Calculated properties

Task: estimate the SCAN result for Al1 Cu2 Ga1 S2 Se2 (C2).
Answer: calculated minimum direct energy gap 1.268 eV